{"formula": "Ca2TiTaO6 (calcium titanium tantalum oxide)", "sg": "P4/mmm", "xc": "DFT (PBE)", "density of states N(E) averaged over approximately E_F ± 0.2 eV [states/eV per atom]": 0.219}
{"formula": "PtSeTe", "sg": "P3m1", "xc": "vdW-DF-cx", "density of states N(E) averaged over approximately E_F ± 0.2 eV [states/eV per atom]": 0.335, "⟨v_F⟩ [10⁵ m/s]": 5.438}
{"formula": "intermetallic TaTi2Al6", "sg": "C222", "case": "external pressure of 20 GPa", "xc": "AM05", "remark": "doubtful: the average over energy may be far from the value at the Fermi level itself, and can even change the other way", "density of states N(E) averaged over approximately E_F ± 0.2 eV [states/eV per atom]": 1.024}
{"formula": "NbO2 (niobium oxide)", "sg": "P42/mnm", "case": "lattice parameters set to VO2 values", "xc": "BLYP", "density of states N(E) averaged over approximately E_F ± 0.2 eV [states/eV per atom]": 0.538}
{"formula": "MnOTeZn", "sg": "P3m1", "case": "(0001) biaxial strain, ε = -2%", "xc": "DFT (PBE)", "density of states N(E) averaged over approximately E_F ± 0.2 eV [states/eV per atom]": 0.124, "near-E_F spin polarization [%]": 13.98, "maximum local spin moment [Bohr magnetons]": 4.422, "strain-induced change in total energy [meV/atom]": 5.059, "average in-plane stress (tensile positive) [GPa]": -1.921}
{"formula": "NiPt3Pd2Au2", "sg": "Fmm2", "case": "+2.25% biaxial strain in the (010) plane", "xc": "DFT (PBE)", "density of states N(E) averaged over approximately E_F ± 0.2 eV [states/eV per atom]": 1.432, "near-E_F spin polarization [%]": -46.41, "maximum local spin moment [Bohr magnetons]": 0.862, "average in-plane stress (tensile positive) [GPa]": 5.892}
{"formula": "Al2RuFeO6 (aluminum ruthenium iron oxide)", "sg": "R3", "case": "under biaxial strain of +2.25% in the (0001) plane, other dimensions fixed", "xc": "DFT (PBEsol)", "remark": "doubtful", "density of states N(E) averaged over approximately E_F ± 0.2 eV [states/eV per atom]": 0.800, "near-E_F spin polarization [%]": -0.84, "maximum local spin moment [Bohr magnetons]": 3.560, "strain-induced change in total energy [meV/atom]": 14.25, "average in-plane stress (tensile positive) [GPa]": 10.88}
{"formula": "CGaGeTa", "sg": "P3m1", "xc": "r2SCAN+rVV10", "density of states N(E) averaged over approximately E_F ± 0.2 eV [states/eV per atom]": 0.348}
{"formula": "1T-Te2V", "case": "ε = +3% along [0001], all other strain components zero", "xc": "LDA (VWN)", "density of states N(E) averaged over approximately E_F ± 0.2 eV [states/eV per atom]": 0.920, "⟨v_F⟩ [10⁵ m/s]": 2.814, "maximum local spin moment [Bohr magnetons]": 0.000}
{"formula": "KNaVF6 (potassium sodium vanadium fluoride)", "sg": "F-43m", "xc": "rSCAN", "remark": "doubtful: the run may have ended in a false, metastable or unconverged electronic or spin state", "density of states N(E) averaged over approximately E_F ± 0.2 eV [states/eV per atom]": 0.824, "near-E_F spin polarization [%]": 100, "maximum local spin moment [Bohr magnetons]": 0.992}
{"formula": "intermetallic SrAl4", "sg": "I4/mmm", "case": "(100) biaxial strain, ε = +0.8%", "xc": "DFT (PBEsol)", "density of states N(E) averaged over approximately E_F ± 0.2 eV [states/eV per atom]": 0.269, "strain-induced change in total energy [meV/atom]": 0.800, "average in-plane stress (tensile positive) [GPa]": 0.796}
{"formula": "Ni5Au3", "sg": "I4/mmm", "case": "-3% biaxial strain in the (110) plane, other dimensions held", "xc": "DFT (PBE)", "density of states N(E) averaged over approximately E_F ± 0.2 eV [states/eV per atom]": 1.419, "near-E_F spin polarization [%]": -70.03, "maximum local spin moment [Bohr magnetons]": 0.526, "strain-induced change in total energy [meV/atom]": 31.09, "average in-plane stress (tensile positive) [GPa]": -13.15}